gas-phase ligand exchange between NbH₃Cl₂ and SiH₄ to form NbH₄Cl and SiH₃Cl / ωB97X-D3(BJ) / Nb-H distance (new bond, first product) 1.78 angstrom / Mayer bond order (MBO) of the newly formed Nb–H bond in the first product 0.96 / Nb Hirshfeld charge (first product) 0.66 e / length of the new silicon–chlorine bond in the second reaction product 2.05 angstrom / MBO of the newly formed Si–Cl bond in product 2 1.13 / Si Hirshfeld charge (product 2) 0.34 e